## InMgDy (P-62m), conduction electrons
HSE06 results
absolute Seebeck coefficient S(T = 300 K) at doping level N = 1e+18 cm⁻³: -11 μV/K
absolute Seebeck coefficient S(T = 300 K) at doping level N = 1e+19 cm⁻³: -11 μV/K
absolute Seebeck coefficient S(T = 300 K) at doping level N = 1e+20 cm⁻³: -11 μV/K
absolute Seebeck coefficient S(T = 300 K) at doping level N = 1e+21 cm⁻³: -11 μV/K